At the LAK on r2SCAN geometries level, an O atom (bonded to 1 In, 1 Ga and 2 Zn; 3.38 Å from the defect) at an O vacancy (charge +2; the missing O was bonded to 2 In and 2 Zn; nearest metals Zn at 2.3 Å, In at 2.4 Å, Zn at 2.5 Å, In at 2.6 Å and Zn at 3.0 Å) in a-In–Ga–Zn–O with cation ratio In:Ga:Zn = 5:1:6 (remark: such values missed their lab check; a learned potential made the glass; the sign means little, as η is near 1) shows a C_Q(¹⁷O) of -2.13 MHz.
According to HSE06 on r2SCAN geometries, an O atom (bonded to 4 Zn; 3.46 Å from the defect) at an O vacancy (charge +2; the missing O was bonded to 2 In and 2 Zn; nearest metals In at 1.8 Å, Zn at 2.2 Å, Zn at 2.5 Å, In at 2.9 Å and Zn at 3.2 Å) in amorphous In-Zn oxide (In:Zn = 1:5) (remark: such values missed their lab check; a learned potential made the glass) has a C_Q(¹⁷O) of -3.12 MHz.
At the DFT-r2SCAN level, an O atom (bonded to 3 In and 1 Ga at 2.11 to 2.17 Å) in InGaZnO$_4$ quenched into the amorphous state at 270 K ps⁻¹ (defect-free quenched configuration #4) (remark: such values missed their lab check; a learned potential made the glass) shows a C_Q(¹⁷O) of -1.41 MHz and a quadrupole asymmetry parameter η of 0.46.
According to DFT-r2SCAN, an O atom (bonded to 3 In and 1 Zn; 2.74 Å from the defect) at an O vacancy holding one H (charge -1; as H on metal; the missing O was bonded to 3 In; nearest metals In at 1.9 Å, In at 2.0 Å, In at 2.4 Å, In at 2.7 Å and Zn at 4.0 Å) in amorphous In-Zn-O with In:Zn = 5:1 (remark: such values missed their lab check; a learned potential made the glass; the structure isn't a minimum in HSE06; it may ionize in a larger cell; metals trap two of the electrons, and in HSE06 such forms are almost never as stable as charge +1) has a C_Q(¹⁷O) of 2.12 MHz and a quadrupole asymmetry parameter η of 0.89.
At the HSE06 on r2SCAN geometries level, an O atom (bonded to 1 Ga and 3 Zn; 3.63 Å from the defect) at an O vacancy holding two H (charge 0; as two H on metals; the missing O was bonded to 2 Ga and 1 Zn; nearest metals Zn at 1.9 Å, Ga at 1.9 Å, Ga at 2.1 Å, Ga at 3.0 Å and Ga at 3.1 Å) in amorphous In-Ga-Zn oxide (In:Ga:Zn = 1:1:4) (remark: such values missed their lab check; a learned potential made the glass; includes a lasting rearrangement of the glass) shows a C_Q(¹⁷O) of 3.10 MHz.
At the DFT-r2SCAN level, an O atom (bonded to 2 In, 1 Ga and 1 Zn at 1.85 to 2.41 Å) in a-In–Ga–Zn–O with cation ratio In:Ga:Zn = 2:1:1 (defect-free quenched configuration #3) (remark: such values missed their lab check; a learned potential made the glass) shows a C_Q(¹⁷O) of -2.99 MHz and a quadrupole asymmetry parameter η of 0.68.
According to DFT-r2SCAN, an O atom (bonded to 1 In, 1 Ga and 1 Zn; 2.97 Å from the defect) at interstitial H (charge -1; as H on metal; nearest metals Zn at 1.6 Å, In at 1.9 Å, In at 3.0 Å, Zn at 3.3 Å and Zn at 3.3 Å) in a-In–Ga–Zn–O with cation ratio In:Ga:Zn = 2:2:1 (remark: such values missed their lab check; a learned potential made the glass; usually not the lowest form at this charge; includes a lasting rearrangement of the glass) has a C_Q(¹⁷O) of 3.88 MHz and a quadrupole asymmetry parameter η of 0.58.
At the HSE06 on r2SCAN geometries level, an O atom (bonded to 1 Ga and 2 Zn; 3.32 Å from the defect) at an O vacancy (charge +2; the missing O was bonded to 4 Zn; nearest metals Zn at 2.2 Å, Zn at 2.6 Å, Zn at 3.0 Å, Ga at 3.1 Å and Zn at 3.2 Å) in amorphous Ga-Zn-O with Ga:Zn = 1:2 (remark: such values missed their lab check; a learned potential made the glass) shows a C_Q(¹⁷O) of 4.44 MHz.
According to DFT-r2SCAN, an O atom (bonded to 1 Ga and 2 Zn at 1.83 to 1.95 Å) in a-In–Ga–Zn–O with cation ratio In:Ga:Zn = 1:3:6 (defect-free quenched configuration #3) (remark: such values missed their lab check; a learned potential made the glass) has a C_Q(¹⁷O) of 4.61 MHz and a quadrupole asymmetry parameter η of 0.53.
At the LAK on r2SCAN geometries level, an O atom (bonded to 1 In, 1 Ga and 2 Zn; 2.48 Å from the defect) at an O vacancy holding two H (charge 0; as two H on metals; the missing O was bonded to 2 In and 2 Ga; nearest metals Ga at 1.7 Å, Ga at 2.2 Å, In at 2.4 Å, In at 2.4 Å and Zn at 3.6 Å) in amorphous In-Ga-Zn oxide (In:Ga:Zn = 4:2:3) (remark: such values missed their lab check; a learned potential made the glass) shows a C_Q(¹⁷O) of 4.16 MHz.
At the LAK on r2SCAN geometries level, an O atom (bonded to 2 Ga and 1 Zn at 1.85 to 1.95 Å) in a-In–Ga–Zn–O with cation ratio In:Ga:Zn = 1:1:2 (defect-free quenched configuration #3) (remark: such values missed their lab check; a learned potential made the glass) shows a C_Q(¹⁷O) of 3.34 MHz.
At the DFT-r2SCAN level, an O atom (bonded to 1 In and 2 Ga; 3.09 Å from the defect) at an O vacancy holding two H (charge +2; as one H on metal and a hydroxyl; the missing O was bonded to 1 In, 2 Ga and 1 Zn; nearest metals Zn at 1.8 Å, In at 2.0 Å, Ga at 2.4 Å, Ga at 2.8 Å and Ga at 3.2 Å) in a-In–Ga–Zn–O with cation ratio In:Ga:Zn = 1:2:1 (remark: such values missed their lab check; a learned potential made the glass; includes a lasting rearrangement of the glass) shows a C_Q(¹⁷O) of 5.63 MHz and a quadrupole asymmetry parameter η of 0.18.
At the HSE06 on r2SCAN geometries level, an O atom (bonded to 1 In and 3 Zn; 3.47 Å from the defect) at interstitial H (charge -1; as a hydroxyl; nearest metals Zn at 2.3 Å, Zn at 2.4 Å, Zn at 2.5 Å, In at 2.8 Å and Zn at 3.0 Å) in amorphous In-Zn oxide (In:Zn = 1:2) (remark: such values missed their lab check; a learned potential made the glass; metals trap two of the electrons, and in HSE06 such forms are almost never as stable as charge +1) shows a C_Q(¹⁷O) of 2.23 MHz.
At the LAK on r2SCAN geometries level, an O atom (bonded to 1 In and 2 Zn at 1.88 to 2.12 Å) in amorphous In-Ga-Zn oxide (In:Ga:Zn = 1:3:2) (defect-free, quenched sample 2) (remark: such values missed their lab check; a learned potential made the glass) shows a C_Q(¹⁷O) of 5.74 MHz.
At the LAK on r2SCAN geometries level, an O atom (bonded to 3 Ga; 3.52 Å from the defect) at an O vacancy holding two H (charge +2; as one H on metal and a hydroxyl; the missing O was bonded to 3 Ga; nearest metals Ga at 2.0 Å, Ga at 2.2 Å, Ga at 2.6 Å, Ga at 3.2 Å and Ga at 3.4 Å) in amorphous In-Ga-O with In:Ga = 1:5 (remark: such values missed their lab check; a learned potential made the glass) shows a C_Q(¹⁷O) of 5.09 MHz.
According to HSE06 on r2SCAN geometries, an O atom (bonded to 3 In; 2.58 Å from the defect) at interstitial H (charge -1; as H on metal; nearest metals In at 1.8 Å, In at 2.0 Å, In at 2.4 Å, In at 3.2 Å and In at 3.6 Å) in amorphous In-Ga-Zn oxide (In:Ga:Zn = 4:1:1) (remark: such values missed their lab check; a learned potential made the glass; the structure isn't a minimum in HSE06; usually not the lowest form at this charge; includes a lasting rearrangement of the glass; the sign means little, as η is near 1) has a C_Q(¹⁷O) of 4.82 MHz.
At the LAK on r2SCAN geometries level, an O atom (bonded to 3 In and 1 Ga; 3.20 Å from the defect) at an O vacancy (charge 0; the missing O was bonded to 1 In and 2 Ga; nearest metals Ga at 1.5 Å, Ga at 1.6 Å, In at 2.3 Å, In at 3.5 Å and Ga at 3.6 Å) in amorphous In-Ga-O with In:Ga = 1:1 (remark: such values missed their lab check; a learned potential made the glass; includes a lasting rearrangement of the glass; the sign means little, as η is near 1) shows a C_Q(¹⁷O) of 2.24 MHz.
According to LAK on r2SCAN geometries, an O atom (bonded to 3 In; 2.99 Å from the defect) at interstitial H (charge -1; as H on metal; nearest metals Zn at 1.7 Å, In at 1.8 Å, Zn at 2.6 Å, Zn at 3.1 Å and Ga at 3.2 Å) in a-In–Ga–Zn–O with cation ratio In:Ga:Zn = 5:1:3 (remark: such values missed their lab check; a learned potential made the glass; usually not the lowest form at this charge) has a C_Q(¹⁷O) of 4.61 MHz.
According to HSE06 on r2SCAN geometries, an O atom (bonded to 3 Ga; 3.93 Å from the defect) at interstitial H (charge -1; as H on metal; nearest metals Ga at 1.7 Å, Ga at 1.8 Å, Ga at 2.6 Å, Ga at 3.2 Å and Ga at 3.4 Å) in Ga$_2$O$_3$ (amorphous) (remark: such values missed their lab check; a learned potential made the glass; usually not the lowest form at this charge) has a C_Q(¹⁷O) of 5.95 MHz.
At the LAK on r2SCAN geometries level, an O atom (bonded to 1 In and 2 Ga; to 2 In and 2 Ga without the defect; 2.62 Å from the defect) at an O vacancy (charge 0; the missing O was bonded to 1 In and 2 Ga; nearest metals Ga at 1.5 Å, In at 1.9 Å, Ga at 2.4 Å, Ga at 2.7 Å and Ga at 3.5 Å) in amorphous In-Ga-O with In:Ga = 3:1 (remark: such values missed their lab check; a learned potential made the glass) shows a C_Q(¹⁷O) of 4.51 MHz.